Computed values

## substitutional N at the O site in low-density amorphous InGaZnO₄ (ρ = 5.24 g/cm³), O site originally coordinated by Ga (1.83 Å), Zn (1.98 Å) and In (2.05 Å), EF at the CBM, referenced to ½N₂ and ½O₂
DD-PBE0 results
remark: a learned potential made the glass; not checked against measurements, and a related check on crystals missed; a single hole may be bound too weakly; one site in one model
ΔEf (charge 0): 4.60 eV

## Rh(CF3C(O)CC(CF3)O) adsorbed on Rh(211)
rev-vdW-DF2 results
remark: this method missed its lab check
energy of formation from Rh(s), H₂O(g), CH₄(g), HF(g) and H₂(g): 8.99 eV

## Ru(112̄0) surface vacancy (hcp phase), extended 160-site supercell, bulk-truncated surface
RPBE results
remark: not checked against measurements; uses lower magnetic states in which it wasn't relaxed; this ideal face wouldn't be stable in equilibrium
E_f (relative to bulk): 0.26 eV

## Ti(C₆H₆)(NH₃) on N/Ti-terminated TiN(100)
optB88-vdW//rev-vdW-DF2 results
remark: the same calculation in rev-vdW-DF2 missed its lab check
formation energy relative to Ti(s), CH₄(g), NH₃(g) and H₂(g): 5.03 eV